DFT results

C2H8Cl2N4Te2Zn (P-1) was studied in MACE-MPA-0+D3(BJ) (machine-learned potential) (remark: without LO-TO splitting), where its top optical phonon equals 3468 cm⁻¹.
Ag1 La3 N3 (#123) was studied in MACE-MPA-0 (machine-learned potential) (remark: without LO-TO splitting), where its top optical phonon equals 423 cm⁻¹.